{"formula": "CsHgN3O6", "sg": "No. 146", "xc": "HSEsol", "calculated min. direct gap [eV]": 3.449}
{"formula": "wurtzite-derived ZnSiN2", "xc": "PBE0", "calculated min. direct gap [eV]": 5.897}
{"formula": "ZnGa2O4 spinel", "case": "-0.8% uniaxial strain along [001]", "xc": "PBEsol+U", "calculated min. direct gap [eV]": 2.807}
{"formula": "MoW3S7Te", "sg": "P3m1", "xc": "HSE06+D3(BJ)", "calculated min. direct gap [eV]": 1.342, "hole effective mass (harmonic mean over directions) [m_0]": 1.075}
{"formula": "Kr", "sg": "No. 229", "xc": "vdW-DF3-opt1", "calculated min. direct gap [eV]": 7.039, "experiment": "Kr (solid, Fm-3m): band gap 11.6 eV (single crystal)"}
{"formula": "Ga2AlB2As5", "sg": "Cm", "xc": "HSE", "calculated min. direct gap [eV]": 1.206}
{"formula": "Sc2Al2GaN5", "sg": "R-3m", "xc": "AM05", "calculated min. direct gap [eV]": 2.088}
{"formula": "Mg2Hf2SnO8", "sg": "No. 12", "xc": "B3LYP", "calculated min. direct gap [eV]": 5.918}